DFT results

- ZnInGaSeS$_3$ (space group P1): r²SCAN (remark: signs depend on the cell's orientation) piezoelectric tensor component e$_{11}$ 0.02 C/m², piezoelectric tensor component e$_{12}$ 0.02 C/m², piezoelectric tensor component e$_{13}$ 0.02 C/m², piezoelectric tensor component e$_{14}$ -0.16 C/m², piezoelectric tensor component e$_{15}$ 0.06 C/m², piezoelectric tensor component e$_{16}$ 0.00 C/m²
- Cu$_2$CdSiTe$_2$S$_2$ (space group Fmm2): HSE06 + spin-orbit coupling intrinsic S at T = 600 K (DOS scattering model) -908 μV/K, intrinsic S at T = 900 K (DOS scattering model) -619 μV/K
- jadeite (NaAlSi2O6) (space group C2/c): HSE high-frequency dielectric constant ε$_∞$ 2.69, refractive index (RI) 1.64, optical birefringence 0.016, normal-incidence reflectivity from ε$_∞$ 0.059, electronic polarizability 8.67 Å³ per formula unit [experimental value: refractive index = 1.66 (jadeite, at 589 nm, mean value), size of the birefringence = 0.013 (jadeite, at 589 nm)]
- B2 TiOs (space group Pm-3m): PBEsol + spin-orbit coupling Tc with μ* = 0.10 0.00 K, Tc with μ* = 0.16 0.00 K
- FeSi-type osmium monosilicide, electron transport: r2SCAN + spin-orbit coupling (remark: The undoped crystal's own electrons and holes change the coefficient by 10 μV/K or more up to 10¹⁸ per cm³ at 300 K, up to 10²⁰ at 600 K and up to 10²¹ at 900 K, and the second set's often at heavier doping and lower temperature too. Those values, of which some even have their sign reversed, hang on the gap, and on giving electrons and holes the same relaxation time. HSE06 gives these bands a gap of 0.77 eV) S at carrier concentration 1e+18 cm⁻³ and T = 600 K 52 μV/K, S at carrier concentration 1e+19 cm⁻³ and T = 600 K -17 μV/K, S at carrier concentration 1e+20 cm⁻³ and T = 600 K -307 μV/K, S at carrier concentration 1e+21 cm⁻³ and T = 600 K -190 μV/K
- platinum(IV) selenide (space group R$\bar{3}$m), holes in the valence band: HSE06 + spin-orbit coupling S at carrier concentration 1e+18 cm⁻³ and T = 900 K -158 μV/K, S at carrier concentration 1e+19 cm⁻³ and T = 900 K -11 μV/K, S at carrier concentration 1e+20 cm⁻³ and T = 900 K 223 μV/K, S at carrier concentration 1e+21 cm⁻³ and T = 900 K 78 μV/K
- InSiS$_3$ (space group C2/m), absolute temperature 300 K: r2SCAN+rVV10 100 × F$_{cubic}$/F$_{harmonic}$ at classical thermal displacements 16, 100 × τ$_{4ph}$⁻¹/τ$_{total}$⁻¹ for heat-carrying modes 21, coherence contribution to lattice thermal conductivity in percent 5
- KAgZrSeS$_2$ (space group P2$_1$/m): r²SCAN mean K on-site force constant 26 N/m, mean Ag on-site force constant 74 N/m, mean Zr on-site force constant 150 N/m, mean Se on-site force constant 97 N/m, mean S on-site force constant 112 N/m
- GaSbS$_3$ (space group Pnma): r2SCAN+rVV10 and r2SCAN vibrational frequency with the highest IR intensity 113 cm^-1, intensity of the strongest infrared line 943 km/mol, total IR intensity 2393 km/mol, wavenumber of the highest-lying longitudinal polar phonon 411 cm^-1
- LaPdPb (space group P$\bar{6}$2m): PBEsol + spin-orbit coupling temperature coefficient of resistivity at room temperature 0.34 % per K, electrical resistivity at 77 K 11 μΩ·cm, electrical resistivity ρ at room temperature of a 8 nm wire oriented along the most favourable of the three axes 48 μΩ·cm, 300 K current-weighted mean free path of conduction electrons 9.0 nm, Drude lifetime τ$_D$ at room temperature 21 fs, electronic thermal conductivity from the Wiedemann–Franz law at room temperature 15 W/m-K
- GeSb$_2$Se$_4$ (space group R3m): HSE06 + spin-orbit coupling intrinsic a-axis conductivity normalised by the relaxation time τ at room temperature 0.41 ×10¹⁸ per Ω m s, intrinsic a-axis conductivity normalised by the relaxation time τ at 600 K 1.9 ×10¹⁸ per Ω m s, intrinsic a-axis conductivity normalised by the relaxation time τ at 900 K 4.4 ×10¹⁸ per Ω m s, σ$_c$/τ (undoped, 300 K) 0.16 ×10¹⁸ per Ω m s, σ$_c$/τ (undoped, 600 K) 0.69 ×10¹⁸ per Ω m s, σ$_c$/τ (undoped, 900 K) 1.7 ×10¹⁸ per Ω m s
- Na$_6$WO$_6$ (space group R$\bar{3}$): r²SCAN Na c-axis RMS displacement at 298 K 0.105 Å, u$_{rms}$,⊥c(Na, 298 K) 0.103 Å, W c-axis RMS displacement at 298 K 0.072 Å, u$_{rms}$,⊥c(W, 298 K) 0.064 Å, O c-axis RMS displacement at 298 K 0.091 Å, u$_{rms}$,⊥c(O, 298 K) 0.083 Å